- reaction Al(C2H5)2I* → Al(C2H5)I* + C2H5* on Al/Cu-terminated η2-CuAl(001) (axes b < c < a): rev-vdW-DF2 (remark: this method puts whole depositions too far uphill) reaction energy at infinite separation of the adsorbed species -0.16 eV